r2SCAN meta-GGA predicts that Au2SnGe (R-3m) has a Sn-site Vzz of -0.78 ×10²¹ V/m², an asymmetry parameter η of the Sn EFG tensor of 0.03, a Ge-site Vzz of 3.42 ×10²¹ V/m², an asymmetry parameter η of the Ge EFG tensor of 0.01, a Ge quadrupolar coupling constant CQ (absolute value) of 16.2 MHz and a highest Ge NQR frequency of 2.70 MHz.
r²SCAN+rVV10 gives Fe(H2PO2)3 (R-3) a P-site Vzz of -2.72 ×10²¹ V/m² and an asymmetry parameter η of the P EFG tensor of 0.52.
r2SCAN meta-GGA predicts that double perovskite Ba2YOsO6 has a Ba-site Vzz of 0.145 ×10²¹ V/m², an asymmetry parameter η of the Ba EFG tensor of 0.00, a Ba quadrupolar coupling constant CQ (absolute value) of 0.826 MHz, a highest Ba NQR frequency of 0.413 MHz, an Y-site Vzz of -0.25 ×10²¹ V/m² and an asymmetry parameter η of the Y EFG tensor of 0.00.
r²SCAN+rVV10 gives NpHTeI (R3m) a H-site Vzz of -0.47 ×10²¹ V/m², an asymmetry parameter η of the H EFG tensor of 0.00, a H quadrupolar coupling constant CQ (absolute value) of 0.032 MHz, a highest H NQR frequency of 0.024 MHz, a Te-site Vzz of -14.4 ×10²¹ V/m² and an asymmetry parameter η of the Te EFG tensor of 0.01.
r2SCAN meta-GGA gives Y2InAl (Amm2) an In-site Vzz of 4.11 ×10²¹ V/m², an asymmetry parameter η of the In EFG tensor of 0.90, an In quadrupolar coupling constant CQ (absolute value) of 76.7 MHz, a highest In NQR frequency of 11.9 MHz, an Al-site Vzz of 0.92 ×10²¹ V/m² and an asymmetry parameter η of the Al EFG tensor of 0.45.
r2SCAN meta-GGA predicts that Co3CrSe4 (P-43m) has a Co-site Vzz of -5.66 ×10²¹ V/m², an asymmetry parameter η of the Co EFG tensor of 0.63, a Co quadrupolar coupling constant CQ (absolute value) of 57.5 MHz, a highest Co NQR frequency of 11.8 MHz, a Cr-site Vzz of 1.62 ×10²¹ V/m² and an asymmetry parameter η of the Cr EFG tensor of 0.17.
r²SCAN+rVV10 predicts that Ag3Co(NH3)2(CN)6 (C2/c) has a Co-site Vzz of -0.93 ×10²¹ V/m², an asymmetry parameter η of the Co EFG tensor of 0.17, a Co quadrupolar coupling constant CQ (absolute value) of 9.40 MHz and a highest Co NQR frequency of 2.01 MHz.
r2SCAN meta-GGA gives La2Au3Ga4Al (P-4m2) a La-site Vzz of 7.04 ×10²¹ V/m², an asymmetry parameter η of the La EFG tensor of 0.17, a La quadrupolar coupling constant CQ (absolute value) of 35.1 MHz, a highest La NQR frequency of 7.49 MHz, an Al-site Vzz of -2.25 ×10²¹ V/m² and an asymmetry parameter η of the Al EFG tensor of 0.00.
r2SCAN meta-GGA predicts that BaAg2Sn (R-3m) has a Sn-site Vzz of -5.81 ×10²¹ V/m² and an asymmetry parameter η of the Sn EFG tensor of 0.00.
r2SCAN meta-GGA predicts that YPtAl3 (Pnma) has an Y-site Vzz of 4.50 ×10²¹ V/m² and an asymmetry parameter η of the Y EFG tensor of 0.56.
r2SCAN meta-GGA predicts that FeOTe (Cmmm) has a Fe-site Vzz of -4.39 ×10²¹ V/m², an asymmetry parameter η of the Fe EFG tensor of 0.09, an O-site Vzz of -5.34 ×10²¹ V/m², an asymmetry parameter η of the O EFG tensor of 0.09, an O quadrupolar coupling constant CQ (absolute value) of 3.31 MHz and a highest O NQR frequency of 0.991 MHz.
r2SCAN meta-GGA predicts that Ca2RuO4 (I4/mmm) has a Ca-site Vzz of -3.34 ×10²¹ V/m², an asymmetry parameter η of the Ca EFG tensor of 0.00, a Ca quadrupolar coupling constant CQ (absolute value) of 3.29 MHz, a highest Ca NQR frequency of 0.705 MHz, a Ru-site Vzz of -1.58 ×10²¹ V/m² and an asymmetry parameter η of the Ru EFG tensor of 0.00.